{"formula": "Ca2Cu2Sn3", "sg": "No. 12", "xc": "DFT-r2SCAN", "states at the Fermi level [per eV per atom]": 0.48}
{"formula": "ScUO4", "sg": "No. 14", "xc": "r2SCAN+U", "electron mass (at 4° from the normal to the ab plane) [m_e]": 1.8, "electron mass (along b) [m_e]": 2.9, "electron mass (at 4° from a) [m_e]": 6.1}
{"formula": "Cu8AuZn4", "sg": "No. 25", "xc": "DFT-r2SCAN", "interband ε2 (3 eV)": 8.0, "interband ε2 (5 eV)": 5.7}
{"formula": "GaCrSe3", "sg": "No. 36", "xc": "DFT-HSE06", "theoretical least direct gap [eV]": 1.79}
{"formula": "TaP4S6Cl5", "sg": "No. 2", "xc": "r2SCAN+rVV10", "mean Bader basin volume (Ta) [Å³]": 11.1, "mean Bader basin volume (P) [Å³]": 17.2, "mean Bader basin volume (S) [Å³]": 27.3, "mean Bader basin volume (Cl) [Å³]": 29.9}
{"formula": "Zr3Ni2Zn9", "sg": "No. 71", "xc": "DFT-r2SCAN", "states at the Fermi level [per eV per atom]": 0.54}
{"formula": "DyCoH6", "sg": "No. 166", "xc": "DFT-r2SCAN", "volume [Å³ per atom]": 7}
{"formula": "Ba2SnBiAs", "sg": "No. 11", "xc": "r2SCAN+rVV10", "remark": "elastically unstable", "elastic constant (C11) [GPa]": 32.9, "elastic constant (C12) [GPa]": 20.4, "elastic constant (C13) [GPa]": 21.9, "elastic constant (C22) [GPa]": 45.1, "elastic constant (C23) [GPa]": 21.2, "elastic constant (C33) [GPa]": 33.1}